Crystal & Case & Theory & Minimum center–ligand bond length r(Se–C) [Å] & Largest Se–C separation between centre and ligand [Å] & θ_C-Se-C [°] \\
\hline
gaseous SeMePh & name: methyl(phenyl)selenium & ωB97X-D3(BJ) & 1.903 & 1.929 & 100 \\